## CuHfSc2 [P4/mmm]
HSE12s+SOC results
Debye temperature from elastic constants: 311.8 K

## CrTi2 [Cmcm], 2 GPa
PET-OMAD-S (machine-learned potential) results
remark: without LO-TO splitting
highest optical phonon frequency at Γ: 272 cm-1

## PtSnZrS6 [P3m1], shear strain of +0.75% between the [11-20] and [1-100] directions
r²SCAN+D3(BJ) results
mean NN distance: 2.501 Å
minimum distance from Zr to its nearest neighbors: 2.549 Å
d_max from Zr to its first coordination shell: 2.556 Å

## ThMgI2Br4 [C2/m]
HSE06+D3(BJ) results
directional harmonic mean hole mass ⟨1/mh*⟩⁻¹: 1.542 m0
highest Gamma-point phonon wavenumber of the calculated cell: 294.1 cm-1
enthalpy of mixing ΔH_mix from the P-31m end members MgThI6 and MgThBr6: 4.890 meV atom⁻¹

## CsTl2NbSe4 [I-42m]
DFT (r2SCAN) results
enthalpy of formation: -0.93 eV atom⁻¹

## AgRbCsSb [Ama2]
hybrid DFT (HSE06) results
computed energy gap: 1.79 eV

## SnZr2Ba3O9 [P-3m1]
rigid-ion Morse (force field) results
V/N: 14.5 Å³/atom

## AgAlS2 [P-4m2], at 0.5 GPa
r²SCANh results
computed energy gap: 2.78 eV
observed: AgAlS2 (chalcopyrite, I-42d) at ambient pressure: band gap 3.13 eV